DFT results

crystal; space group; method; remark; energy of mixing from CuInAl4O8 and CuInGa4O8 in the F-43m structure [meV/atom]
CuInAl₂Ga₂O₈; No. 44; DFT-LDA; doubtful: it includes the strain energy of another functional's geometry; 4.884